Calculated properties

Formula	Case	Theory	Remark	Initial-state oxygen 1s core-electron binding energy minus its mean value in the film without defects [eV]	Change in the atom's initial-state O 1s binding energy on introducing the defect [eV]
a-InGaZnO4 (cooling rate 270 K/ps)	O atom (bonded to 2 In and 1 Ga; 3.28 Å from the defect) at an O vacancy holding one H (charge -1; as H on metal; the missing O was bonded to 2 In and 1 Ga; nearest metals Zn at 1.7 Å, In at 2.0 Å, In at 2.5 Å, Zn at 3.0 Å and Ga at 3.5 Å)	DFT (r2SCAN)	not checked against measurements; a learned potential made the glass; it may ionize in a larger cell; metals trap two of the electrons, and in HSE06 such forms are almost never as stable as charge +1; without the cell's charged background, about 0.2 eV higher per unit of positive charge; with the core hole its sign may differ	0.13	0.06